Task: estimate the HISS result for a Si dangling bond (backed by two N and one O) with added Br near the interface of SiO2 on Si3N4 (0.7 Å into the amorphous Si3N4 from interface 2) (remark: one site in one model; the site was built around H, so may be tight; a lower structure may be missing; not checked against measurements).
Answer: binding energy of Br relative to a free Br atom (positive if bound), charge state 0 before and after binding 3.21 eV, binding energy E$_{b}$ referenced to an isolated Br atom, positive for a bound state, for the Fermi level at the middle of the amorphous Si$_{3}$N$_{4}$ band gap 3.21 eV and Br binding energy with E$_{F}$ at the conduction band edge of a-Si$_{3}$N$_{4}$ (free-atom reference, positive = bound) 0.97 eV

Task: estimate the r²SCAN result for a Si dangling bond (backed by three O) with added Br near the interface of SiO2 on Si(001) (3.1 Å into the amorphous SiO2 from interface 1) (remark: one site in one model; the site was built around H, so may be tight; a lower structure may be missing; not checked against measurements).
Answer: binding energy of Br relative to a free Br atom (positive if bound), charge state 0 before and after binding 4.39 eV, E$_{bind}$ (isolated Br atom reference, E$_{F}$ = E$_{VBM}$(Si), > 0 if bound) 4.39 eV, energy required to remove Br as a free atom with E$_{F}$ at the center of the Si bandgap 4.39 eV and E$_{b}$ vs. free Br atom (E$_{F}$ = E$_{C}$ of Si, positive if bound) 4.39 eV